Computed values

| formula | symmetry | method | result |
|---|---|---|---|
| Rh₂ZnB₂ | I4/mmm | PBEsol | logarithmically averaged phonon energy ħω_log 24.0 meV; product λ⟨ω²⟩ of EPC constant and mean square phonon frequency 249 meV² |
| Zr₂AgH₂ | I4/mmm | PBEsol | logarithmically averaged phonon energy ħω_log 11.8 meV; λL (clean limit) 60 nm; ξ_clean 108 nm; relative width of the superconducting gap distribution on the Fermi surface 53 %; product λ⟨ω²⟩ of EPC constant and mean square phonon frequency 1155 meV² |